Computed values

Task: estimate the rev-vdW-DF2//r2SCAN+rVV10 result for the reaction Hf(NMe2)4 → C8H23HfN4* + H* (by C-H scission; Hf(NMe2)4 = tetrakis(dimethylamido)hafnium) at a full inhibitor layer of aniline (bound by aniline → C6H6N* + ½ H2; 2.6 per nm²) on bare Mo(110) slab (1.54 nm² cell) (remark: not checked against measurements; a product has no bond to the surface, and might desorb).
Answer: ΔE_rxn (separated reactants → adsorbed products) 0.38 eV